First-principles data

compound	symmetry	case	method	formation energy [eV per atom]
TiV$_3$O	P4/nmm, tetragonal	-	r2SCAN	-1.1
CsKI$_2$	P4/mmm, tetragonal	-	r2SCAN+rVV10	-1.7
MnRuSn	P2$_1$/m, monoclinic	-	r2SCAN	-0.1
MgAl$_4$Ti$_5$N$_{10}$	P3m1, trigonal	-	r2SCAN	-1.7
TaB (tantalum monoboride)	Fm-3m, cubic	nonmagnetic calculation	r2SCAN	-0.7
K$_2$RuOsO$_6$	R3, rhombohedral	-	r2SCAN+rVV10	-1.4
CsTlZnSiTe4	C2/c	-	HSE06	-0.6
Sc$_3$Ti$_4$N$_7$	R3, rhombohedral	-	r2SCAN	-2.0
Li2IrSb	F-43m	-	r2SCAN+rVV10	-0.5
SmRhIn	P-62m, hexagonal	-	r2SCAN	-0.8
Be2AlPN4	Pmn21	-	HSE06	-1.2
Na$_2$MgSn	P6$_3$/mmc, hexagonal	-	r2SCAN+rVV10	-0.3
ZnSi$_2$S	R3m, rhombohedral	-	r2SCAN+rVV10	-0.4
InZrSe$_3$	R-3, rhombohedral	-	r2SCAN	-1.1
BaFeN2	C2/c	-	r2SCAN	-0.5
Pb2Sn2Sb2Te	R-3m	-	r2SCAN	-0.1